Computed values

Compound; Space group; System; Functional; Remark; Result; experimental value
WSnTe₄; Imma, orthorhombic; (110) slab, 11.1 Å thick film; r²SCAN+rVV10; doubtful: the cells may differ in a second way, such as a distortion that only some of them made, so their differences needn't come from the stated change; WF 4.73 eV; -
SnGeTi₂O₈; P3, trigonal; -; PBEsol; -; volume per atom 23.0 A^3/atom; -
BAlSbAs; P1, triclinic; -; AM05; -; theoretical gap between the highest occupied and lowest unoccupied levels 0.098 eV; -
Si2CGe; P3m1; (11-20) surface, 3.5 Å film; PBE; -; "mean NN distance 1.994 Å; height difference between the highest and lowest nuclei in the film 2.890 Å; shortest nearest-neighbor distance 1.764 Å"; -
Y₂Hf₂O₇; C2/m, monoclinic; -; AM05; -; ΔH_f -3.57 eV per atom; -
CsOs2O6; Fd-3m; neutral Os vacancy, 36-atom cell; PBEsol; -; "average nearest-neighbor outward relaxation at the defect site 0.122 Å; greatest distance moved by any host atom 0.259 Å"; -
AgCuIn₄; I422, tetragonal; neutral Ag-on-Cu antisite, 24-atom host supercell, chemical potentials taken from the elemental phases; r2SCAN; -; ΔE_f -0.16 eV; -
Li₂ZrRh₄Bi; R-3m, rhombohedral; -; PBE; -; "a-axis lattice constant 4.455 Å; lattice constant c 21.85 Å"; -
AlN; -; Si dopant on an Al site in a sheet, site fraction 1/16; LDA; doubtful: the moment doesn't fit the electron count, so bands are partly filled on this k-mesh; "total magnetization of the cell 0.500 μ_B; maximum site-projected spin moment 0.009 μ_B"; -
Ta2NbGe4Si2; C222; -; PBEsol; -; "density of states N(E) averaged over approximately E_F ± 0.2 eV 0.392 states/eV per atom; polycrystalline shear modulus in the Voigt-Reuss-Hill approximation 128.5 GPa; aggregate Young's modulus Y (VRH) 309.0 GPa"; -
rock-salt TaC; Fm-3m; neutral C interstitial, 32-atom cell, C-rich; PBE; doubtful: it includes the strain energy of another functional's geometry; ΔE_f 5.81 eV; -
rocksalt MgS; -; (110) slab, 11.0 Å thick film; PBEsol; -; "mean NN distance 2.493 Å; height difference between the highest and lowest nuclei in the film 9.311 Å; shortest nearest-neighbor distance 2.441 Å"; -
NiAgAl₂; R-3m, rhombohedral; (11-20) slab, 4.2 Å thick film; PBEsol; -; WF 4.47 eV; -
Ba₂ZrHfO₆; P4/mmm, tetragonal; -; PBEsol; -; electron effective mass m* 0.48 mₑ; -
Mo₄S₅Te₃; P3m1, trigonal; Ta dopant on a Mo site (site 4 of 4), site fraction 1/16; LDA; doubtful: it includes the strain energy of another functional's geometry; energy of substitution -0.08 eV; -
tetragonal SnO; -; F dopant on an O site, site fraction 1/16; r²SCAN+D3(BJ); -; energy of substitution 0.10 eV; -
WN; -; (10-10) film, about 8 Å thick, with Ga for the outermost W; PBEsol; doubtful; WF 5.92 eV; -
ThCu₂; P6/mmm, hexagonal; (11-20) slab, 10.8 Å thick film; r²SCAN+SOC; doubtful: it includes the strain energy of another functional's geometry; surface formation energy 1.64 J m⁻²; -
D03 Cu₃Al; -; neutral Al-on-Cu antisite (next to 8 Cu), cell size N_atoms = 32; PBEsol; -; density of states N(E) averaged over approximately E_F ± 0.4 eV 0.274 states/eV per atom; -
scheelite-type HfSiO₄; -; -; HSE06@PBE; -; theoretical E_gap 6.86 eV; HfSiO4 (amorphous): band gap = 6.0 eV
MgZnCl₄; P2/m, monoclinic; nanosheet, 1-layer-thick film; PBEsol+D3(BJ); -; electron effective mass m* 1.97 mₑ; -
delta-GaSe; P63mc; -; r²SCAN+D3(BJ); -; electron effective mass m* 0.14 mₑ; GaSe (phase not stated): electron mass = 1.6 m_e (along c, indirect-gap conduction band minimum)
MoSeTe; P63mc; sheet, 2 layers; PBE+D3(BJ); -; cleavage energy E_cl 0.65 J m⁻²; -
D024 HfPd₃; -; (0001) slab, 20.9 Å thick film; PET-OMAD-S (machine-learned potential); -; surface formation energy 1.68 J m⁻²; -
GaAlAsBi; R3m; -; LDA; -; ΔH_f -0.07 eV per atom; -
monoclinic AlNbO4; C2/m; (100) surface, 5.8 Å film; PBEsol; -; theoretical minimum vertical band gap 3.882 eV; -
β-Si₃N₄; P6₃/m, hexagonal; O dopant on a N site (site 2 of 2), site fraction 1/16; PBEsol; -; energy of substitution 1.03 eV; -
Ta₃Ti₂C₅; C2/m, monoclinic; -; PET-OMAD-S (machine-learned potential); -; bulk modulus 272 GPa; -
TaSi₃C₄; P3m1, trigonal; Nb dopant on a Ta site, site fraction 1/4; MACE-MPA-0 (machine-learned potential); -; energy of substitution 0.04 eV; -
Ga₃AlP₂As₂; Cm, monoclinic; (010) slab, 6.0 Å thick film; HSE06@PBE; -; theoretical E_gap 1.03 eV; -
TaWSi4; C2/m; neutral Si vacancy (next to 5 Si, 2 Ta and 3 W), 36-atom cell; r2SCAN; -; density of states N(E) averaged over approximately E_F ± 0.4 eV 0.305 states/eV per atom; -
Ba₂SrTi₃O₉; P4mm, tetragonal; neutral O vacancy defect (site 6 of 6), 30-atom host supercell, chemical potentials taken from the elemental phases; MACE-MPA-0 (machine-learned potential); -; ΔE_f 4.91 eV; -